DFT results

According to r2SCAN+rVV10, monoclinic MgSe4Sn2 (#12) has a c_V(298 K) of 0.291 kJ/(kg K).

At the DFT-r2SCAN level, monoclinic F2Gd2MgNa2O12Si4 (#14) shows a phonon cutoff frequency of 1092 cm⁻¹, a highest zone-centre LO frequency of 1092 cm⁻¹, a mean phonon frequency of 432 cm⁻¹, a Debye temperature from the first moment of the phonon density of states of 828 K, a maximum phonon gap of 129 cm⁻¹ and an energy of zero-point lattice vibrations of 80.3 meV atom⁻¹.